First-principles data

free pair of neutral iodine and tantalum atoms, lowest electronic state found, relative to the separate atoms by scalar-relativistic LDA (remark: not checked against measurements; lacks spin-orbit coupling, which matters here) -> pair interaction energy at an interatomic distance of 1.8 Å 7.536 eV, pair interaction energy at an interatomic distance of 2 Å 0.417 eV, pair interaction energy at an interatomic distance of 2.2 Å -2.582 eV, pair interaction energy at an interatomic distance of 2.4 Å -3.667 eV
surface reaction CH3C(CH3)N* + O* ⟶ CH3C(CH2)N* + OH* on the Mo(321) slab by RPBE//rev-vdW-DF2 -> activation energy Ea (reference: reactants adsorbed separately) 1.37 eV
gaseous Ti(OiPr)4⁻, doublet, anion of: tetraisopropoxotitanium (TTIP) by ωB97X-D3(BJ) -> shortest distance from the central titanium atom to a ligand oxygen atom 1.903 angstrom, longest Ti–O distance from the central atom to a ligand 1.940 angstrom, θ_min(O–Ti–O) 102 °, largest O–Ti–O bond angle 117 °
C-type yttria, Ru interstitial defect (Ru_i) by r2SCAN meta-GGA (remark: the spin is unsure; a lower state may be missing) -> number of singly occupied orbitals in the +5 charge state 3, number of singly occupied orbitals in the +4 charge state 2, number of singly occupied orbitals in the +3 charge state 1, number of singly occupied orbitals in the +2 charge state 0.0, number of singly occupied orbitals in the +1 charge state 1, number of singly occupied orbitals in the 0 charge state 2
the gas-phase reaction RhF4 → RhF3 + F by PBE0-D3(BJ) (remark: not checked against measurements) -> ΔH_298K of reaction 269.7 kJ/mol, reaction entropy change, ΔSr, at 298 K and 1 bar 146 J/(mol K)
β-Si3N4(0001) surface with 6.0 NH2/nm² and 6.0 NH/nm², reaction N-BCl2* + N2H4 → N-BCl(NHNH2)* + HCl (co-reactant's ligand exchange; following N-H* + BCl3 → N-BCl2* + HCl; the grafted B is bonded to one NH of the surface), 1.50 nm² cell by transition-state theory on HSE06-D3(BJ)//r2SCAN+rVV10 (remark: r2SCAN+rVV10 missed its lab check on barriers; the products lie above the transition state) -> log₁₀ of the first-order rate constant for reaction from the adsorbed state, in s⁻¹, at 400 °C 8.7
amorphous InGaZnO4 (cooled at 270 K/ps), In atom (bonded to 6 O; 3.50 Å from the defect) at an O vacancy (charge 0; the missing O was bonded to 1 In, 2 Ga and 1 Zn; nearest metals Ga at 1.5 Å, Zn at 1.7 Å, Ga at 2.4 Å, In at 2.5 Å and In at 3.5 Å) by r2SCAN meta-GGA (remark: such values missed their lab check, which had only other elements; a learned potential made the glass) -> ¹¹⁵In NQCC (C_Q) 137 MHz, asymmetry ηQ of the quadrupole coupling tensor 0.58
a-Si2N2O with NH2, OH and NH surface densities of 1.7, 3.4 and 3.4 nm⁻², reaction O-H* + Ru(tmm)(CO)3 → O-Ru(CO)3(tmm·H)* (Ru(tmm)(CO)3 = tricarbonyl(trimethylenemethane)ruthenium) at a full inhibitor layer of (dimethylamino)trimethylsilane (bound by SiMe3(NMe2) + H* → SiC3H9* + C2H7N; 2.5 per nm²), 1.18 nm² cell by HSE06-D3(BJ)//r2SCAN+rVV10 (remark: not checked against measurements; from a constrained structure, not a true saddle; its edge-sharing tetrahedra may be unusually reactive; one patch of a glass that a learned potential made; the slab has a lower form) -> ΔE‡ relative to the separated reactants 3.45 eV, activation barrier from the adsorbed state 3.92 eV, ΔETS, inhibited minus uninhibited surface, each at its best site 3.10 eV
β-silicon carbide, Si-site Cr (Cr_Si), neutral, 2 unpaired electrons by r2SCAN + T-matrix (remark: not checked against measurements; leaves out scattering by the defect's spin or reorientation) -> resonant frequency of phonon–defect scattering 6.6 THz
thermal TiSi2 ALD (first pulse: TiF4, second pulse: SiH3Cl, substrate: Si-terminated TiSi2(111), Strukturbericht C54), doses: 10 Pa for 2 s then 100 Pa for 10 s, with 5 s purges by a mean-field microkinetic model on optB88-vdW//rev-vdW-DF2 (worse than guessing on published processes) (remark: this model missed its lab check; some by-products' volatility is assumed; saturation is unsure, as dense layers rebuild the surface; self-limited growth; the amount may depend on the film's assumed reach) -> net Si growth per cycle at 400 °C 14 atoms/nm², net Ti growth per cycle at 400 °C 7.0 atoms/nm²
HfSiO4 (amorphous), reaction Hf-O + NH3 → Hf-NH2 + H-O of one molecule with one Hf-O bond, at one 1.93 Å bond picked for a low transition state, with the attacked Hf bonded to 6 O, and the leaving O to 2 Hf at an angle of 144° to the bond by r2SCAN+rVV10 (remark: a learned potential made the glass; other bonds change too; the attacked bond doesn't fully break) -> zero-point correction to ETS, with the free gas and the empty glass as reference 0.00 eV, ZPE correction to ΔE_rxn (relative to the separated gas molecule and glass) 0.10 eV
Ir(EtCp)(cod) adsorbed on Ir(111) precovered with 3.7 NH per nm², 1.61 nm² cell, cod: 1,5-cyclooctadiene by rev-vdW-DF2 (remark: the search may have missed a lower arrangement of the layer) -> largest C-C bond length inside the adsorbate 1.54 angstrom, maximum Ir–C bond distance in the adsorbate 2.31 angstrom
an isolated pair of neutral Sc and Bi atoms, lowest electronic state found, spin-unrestricted by scalar-relativistic r2SCAN -> spin-squared expectation value ⟨S²⟩ at 2.2 Å 0.00, spin-squared expectation value ⟨S²⟩ at 2.4 Å 0.00
gaseous VCl4, name: vanadium tetrachloride by ωB97M-V without VV10//ωB97X-D3(BJ) -> molecular dipole moment 0.00 D
protonolysis channel of the gas-phase MoCl4 + HN(CH3)2 reaction leading to Mo(N(CH3)2)Cl3 + HCl by transition-state theory with Eckart tunneling on ωB97M-V//ωB97X-D3(BJ) (remark: this method missed its lab check on rates) -> base-10 logarithm of the high-pressure-limit probability of reaction per collision at 100 °C -9.0, base-10 logarithm of the high-pressure-limit probability of reaction per collision at 200 °C -8.1, base-10 logarithm of the high-pressure-limit probability of reaction per collision at 300 °C -7.4, base-10 logarithm of the high-pressure-limit probability of reaction per collision at 400 °C -6.9
LuRh3B2 [P6/mmm], (10-11) top surface, current in that plane and perpendicular to [-12-10], single crystal with fully diffuse surfaces by r2SCAN + a Boltzmann size-effect model (remark: not checked against measurements; its bulk resistivity comes from a calculation that missed its lab check) -> ρ(295 K) of a square wire, w = h = 5 nm 128 micro-ohm cm, ρ(295 K) of a square wire, w = h = 10 nm 95.9 micro-ohm cm, ρ(295 K) of a square wire, w = h = 20 nm 80.3 micro-ohm cm